Computed values

crystal, case, method, remark, ¹⁷O quadrupolar coupling constant C_Q [MHz], η (EFG)
a-InGaZnO4 model prepared by cooling at 270 K/ps, "O atom (bonded to 1 In, 1 Ga and 2 Zn; 3.18 Å from the defect) at an O vacancy holding two H (charge +2; as one H on metal and a hydroxyl; the missing O was bonded to 2 In and 2 Zn; nearest metals Zn at 1.7 Å, Zn at 1.9 Å, In at 2.9 Å, In at 3.4 Å and Ga at 3.5 Å)", DFT (r2SCAN), such values missed their lab check; a learned potential made the glass; includes a lasting rearrangement of the glass, 2.19, 0.32